First-principles data

crystal	symmetry	case	functional	remark	result
baddeleyite (zirconium dioxide)	-	point defect Pb_Zr, charge -1, spin 1/2, about C1 symmetry, nucleus: Pb with 7 O at 2.17 to 2.48 Å, part of the defect and with the most spin	DD-PBE0 on HSE06 geometries	this charge is never the stable one	spin-up minus spin-down electron count in the atom's Voronoi cell 0.331 electrons
gas-phase formation of SiFI₃ and HF from SiF₂I₂ and HI by protonolysis	-	-	ωB97M-V//ωB97X-D3(BJ)	-	heat of reaction ΔH at 298 K 71.5 kJ mol⁻¹; Gibbs free energy of reaction at 100 °C and 1 bar 75.1 kJ mol⁻¹; Gibbs free energy of reaction at 200 °C and 1 bar 76.4 kJ mol⁻¹; Gibbs free energy of reaction at 300 °C and 1 bar 77.7 kJ mol⁻¹; Gibbs free energy of reaction at 400 °C and 1 bar 79.0 kJ mol⁻¹
MoC (molybdenum monocarbide)	P6̄m2	vacancy-mediated migration of Au, at a C lattice site with a paired C vacancy, rich limits bounded by the pure elements or by spontaneously forming vacancies, no competing compounds included	PBEsol on r2SCAN geometries	the same calculation in r2SCAN missed its lab check; an upper bound; diffusion in real samples may be far faster	Mo-rich activation energy for diffusion via equilibrium vacancies 3.84 eV; C-rich activation energy for diffusion via equilibrium vacancies 4.30 eV
monoclinic HfO2	P21/c	C on O's site next to La on Hf's site, charge +2, spin 1/2, on the O site with 3 Hf at a mean 2.08 Å, about C1 symmetry, nucleus: O with 1 C at 1.40 Å and 3 Hf at 2.22 to 2.39 Å, 1.4 Å from the atom with the most spin	PBEsol on HSE06 geometries	-	¹⁷O Fermi contact term -9.71 MHz; axial component of the ¹⁷O hyperfine tensor, (A∥ − A_iso)/2 -18.0 MHz; electric quadrupole interaction constant eQV_zz/h of O-17 -6.27 MHz; spin-up minus spin-down electron count in the atom's Voronoi cell 0.107 electrons
gas-phase protolysis NiCp2 + CH3CH2OH → Ni(CH3CH2O)Cp + CpH	-	-	PBE0-D3(BJ)//ωB97X-D3(BJ)	the same calculation in ωB97M-V missed its lab check on transition metals' reaction enthalpies	heat of reaction ΔH at 298 K 91.8 kJ mol⁻¹
crystalline Si₃Ge (P-4m2) with 3.8×10²⁰ cm⁻³ of Tl impurities at 3.12% Ge-site occupancy	-	ordered alloy, periodic dopants in charge state q = 0, undoped lattice parameters from r2SCAN, w/o SOC	r2SCAN	the same calculation in HSE06 missed its lab check; the mass is rough, as the band is strongly mixed	optical effective mass of holes m*_opt 0.354 m_e; Drude plasma frequency 1.21 eV
A-lanthana	-	(Al_La–Y_La) defect complex, charge -1, spin 1/2, about Cs symmetry, nucleus: La with 7 O at 2.41 to 2.94 Å, 3.64 Å from the atom with the most spin, mean of 2 alike	HSE06	the isotropic part lacks core polarization	isotropic part of the ¹³⁹La hyperfine tensor 15.6 MHz; anisotropic ¹³⁹La hyperfine coupling constant b (A∥ = a + 2b) 8.08 MHz
non-crystalline In-Ga oxide of metal composition In:Ga = 1:1	-	Ga atom (bonded to 4 O; 3.96 Å from the defect) at an O vacancy (charge +2; the missing O was bonded to 1 In and 2 Ga; nearest metals Ga at 2.1 Å, In at 2.3 Å, Ga at 2.4 Å, Ga at 3.0 Å and In at 3.5 Å)	r2SCAN	such values missed their lab check; a learned potential made the glass	⁷¹Ga QCC (C_Q) -16.9 MHz; η (EFG) 0.48